First-principles data

Compound, Symmetry, System, experiment, Functional, Remark, Result
Mo5LaO8 (011) surface, "P21/c, monoclinic", -, -, r2SCAN, "on (011), with the saddle 0.05 eV below the gas", r²SCAN barrier height Eb for dissociative chemisorption of gaseous H2 0 eV
InGeTe2 (10-14) surface, "R-3m, rhombohedral", -, -, r2SCAN, -, E_surf 0.2 J/m²
In3AsSe3, Cm, -, -, DD-RSH-CAM with spin-orbit coupling, -, "theoretical smallest vertical gap relative to the band gap Eg, both from DD-RSH-CAM 0.00 eV"
CsSb2S4, "P-1, triclinic", -, -, r2SCAN+rVV10, -, formation energy from the elements -0.7 eV/atom
In4Ta11 (001) surface, "P2/m, monoclinic", -, -, r2SCAN, "on the first side of (001), with the saddle 0.60 eV below the gas", r²SCAN barrier height Eb for dissociative chemisorption of gaseous H2 0 eV
Bi4As2Se3, P-3m1, -, -, r2SCAN+D4, -, volume 29 Å^3/atom
EuAu2Hg, Cmcm, (110) surface, -, RPBE, relaxed again to a volume 8% larger than its try's, E_ads(H) from RPBE 0.39 eV
AlB2-type ZrB2, "P6/mmm, hexagonal", -, "shear modulus 221 GPa, Young's modulus 450 GPa (ceramic)", LDA, -, modulus of rigidity 250 GPa; tensile modulus 568 GPa
HgAg2SiTe4, "I-42m, tetragonal", Zn_i, -, a hydrogen-like model (on r2SCAN's band mass), a hydrogen-like estimate, donor ionisation energy (EC − ED) 0.00 eV; depth ΔE of the deepest defect level from the closer of Ec and Ev 0.02 eV
ZnCa2N, "Cmcm, orthorhombic", -, -, r2SCAN, -, magnetic moment 0.0 μ_B/atom
V2Cd2BaO8, "I41/acd, tetragonal", -, -, r2SCAN+U, -, formation energy from the elements -2.4 eV/atom
Pt6Si5, "P21/m, monoclinic", -, -, r2SCAN+rVV10, -, magnetic moment 0.0 μ_B/atom
Ru2MgO6 (101) surface, "P42/mnm, tetragonal", -, -, r2SCAN, -, E_surf 1.3 J/m²
Zr2Se, "Pnnm, orthorhombic", -, -, r2SCAN, -, modulus of rigidity 60 GPa; tensile modulus 155 GPa
AlLiTe2, "I-42d, tetragonal", -, -, HSE06, -, theoretical bandgap energy 3.1 eV
FeLa3O6, "Cmc21, orthorhombic", -, -, r2SCAN+U, -, volume 16 Å^3/atom